Calculated properties

ordered Zn₀.₅Cd₀.₅Se in P4̄m2
functional: Stillinger-Weber (force field)
mixing enthalpy with respect to F4̄3m ZnSe and F4̄3m CdSe: 14.24 meV/atom